Simulation summary

Calculations on the initial uptake of trimethylaluminium after the inhibitor acetic acid (100 Pa; a layer with a one-molecule gap in each cell wherever it stays) on bare copper(111) versus amorphous Al<sub>2</sub>O<sub>3</sub>, OH coverage 7.2 nm⁻² (p<sub>precursor</sub> = 10 Pa) with transition-state theory on r2SCAN+rVV10 (no better than guessing on published processes) (remark: this method missed its lab check on sticking probabilities; first steps on ideal surfaces, not a film's selectivity; one patch of a glass that a learned potential made; the slab has a lower form; this approach missed its lab check on selectivity; uptake on Al2O3 is rough; uptake on Cu(111) is rough) yield a log10 of the uptake rate ratio of Cu(111) to Al<sub>2</sub>O<sub>3</sub> at 250 °C of 2.4 and a log10 of the uptake rate ratio of Cu(111) to Al<sub>2</sub>O<sub>3</sub> at 350 °C of 2.4.